[r²SCAN] Fe3GaAl (R-3m), (10-11) surface, 16.7 Å film (remark: doubtful): surface formation energy = 1.79 J m-2
[r²SCAN] Nb2CoSi2 (C2/m), (010)-oriented surface, 5.5 Å film: surface formation energy = 2.88 J m-2
[PBEsol] Fe4GaAl5 (P4/mmm), (110) surface, 4.1 Å film: surface formation energy = 1.71 J m-2
[SevenNet-0+D3(BJ) (machine-learned potential)] Na2TiO3 (C2/c), (001)-oriented surface, 7.5 Å film: surface formation energy = 1.16 J m-2
[HSE06] EuCdSn (P63mc), (10-10)-oriented surface, 4.2 Å film (remark: doubtful: it includes the strain energy of another functional's geometry): surface formation energy = 0.89 J m-2
[r²SCAN] CoTeO3 (cobalt tellurite) (Pnma), (100)-oriented surface, 12.0 Å film (remark: not the ground state): surface formation energy = 0.56 J m-2
[r2SCAN+D3(BJ)+SOC] Ga4NP2As (P3m1), (11-20)-oriented surface, 7.4 Å film (remark: doubtful: it includes the strain energy of another functional's geometry): surface formation energy = 0.57 J m-2
[rev-vdW-DF2] CdZnSe2 (Pmn21), (100) surface, 8.2 Å film (remark: doubtful: it includes the strain energy of another functional's geometry): surface formation energy = 0.37 J m-2